Task: estimate the r²SCAN result for LiTl2GaF6 (No. 225).
Answer: formation energy per atom -2.61 eV/atom